Simulation summary

Compound	Space group	Method	Result
AuNSc2Y	No. 123	r²SCAN	N 2p orbital occupancy per atom 4.2; occupied N 2p band centre relative to EF -4.20 eV
Mn2GeO4 (manganese orthogermanate)	No. 74	r2SCAN+U	O 2p orbital occupancy per atom 5.2; barycentre of the filled part of the O 2p band referenced to the valence band edge Ev -4.66 eV
CuHf2	No. 12	r²SCAN	Hf 5d orbital occupancy per atom 3.1; occupied Hf 5d band centre relative to EF -1.78 eV; Cu 3d orbital occupancy per atom 9.6; occupied Cu 3d band centre relative to EF -3.81 eV
Fr4PoSe	No. 123	r2SCAN+rVV10	Po 6p orbital occupancy per atom 5.3; barycentre of the filled part of the Po 6p band referenced to the valence band edge Ev -0.34 eV; Se 4p orbital occupancy per atom 5.4; barycentre of the filled part of the Se 4p band referenced to the valence band edge Ev -0.39 eV
Ag2FeSc8	No. 12	r²SCAN	Sc 3d orbital occupancy per atom 1.9; occupied Sc 3d band centre relative to EF -1.15 eV; Fe 3d orbital occupancy per atom 7.0; occupied Fe 3d band centre relative to EF -1.53 eV; Ag 4d orbital occupancy per atom 9.7; occupied Ag 4d band centre relative to EF -5.38 eV
PdRh4Sc5	No. 123	r²SCAN	Sc 3d orbital occupancy per atom 1.8; occupied Sc 3d band centre relative to EF -2.74 eV; Rh 4d orbital occupancy per atom 8.4; occupied Rh 4d band centre relative to EF -2.99 eV; Pd 4d orbital occupancy per atom 9.3; occupied Pd 4d band centre relative to EF -3.83 eV
Fe3Pt2	No. 43	r²SCAN	Fe 3d orbital occupancy per atom 6.6; occupied Fe 3d band centre relative to EF -3.26 eV; Pt 5d orbital occupancy per atom 9.1; occupied Pt 5d band centre relative to EF -3.89 eV
C2GeInV4	No. 187	r²SCAN	Ge 4s orbital occupancy per atom 1.4; occupied Ge 4s band centre relative to EF -9.18 eV; Ge 4p orbital occupancy per atom 2.9; occupied Ge 4p band centre relative to EF -3.83 eV; C 2p orbital occupancy per atom 3.3; occupied C 2p band centre relative to EF -4.63 eV